DFT results

Calculations on an H atom (neighbours Ga at 1.58 Å (which has 3 O), Zn at 2.24 Å (3 O); nearest O at 2.81 and 2.92 Å) at an O vacancy holding one H (charge -1; as H on metal; the missing O was bonded to 1 Ga and 2 Zn; nearest metals Ga at 1.8 Å, Zn at 2.3 Å, Zn at 2.7 Å, In at 3.1 Å and Ga at 3.8 Å) in InGaZnO4 (amorphous, low density, 4.75 g/cm³) with r²SCAN (remark: such values missed their lab check, which had only other elements; a learned potential made the glass; metals trap two of the electrons, and in HSE06 such forms are almost never as stable as charge +1) yield a ²H QCC (C_Q) of 0.071 MHz and an electric field gradient asymmetry parameter of 0.07.